Computed values

crystal & case & method & remark & shortest bond from adsorbate Al to surface Ti [Å] & shortest bond from adsorbate H to surface Ti [Å] & Al-N bond length within the adsorbate [Å] & longest C-N bond length within the adsorbate [Å] & longest Al-H bond length within the adsorbate [Å] \\
\hline
AlH3(N(CH3)3) adsorbed on Al-terminated γ-TiAl(110) precovered with 19.0 Ti per nm² & 1.37 nm² cell & rev-vdW-DF2 & the surface itself rearranges; a bond is so stretched that an adsorbate may be little more than its pieces; the layer rearranges into a lower form than its reference; an adsorbed state may be short-lived; it may split as it lands & 2.76 & 1.91 & 2.13 & 1.49 & 1.91 \\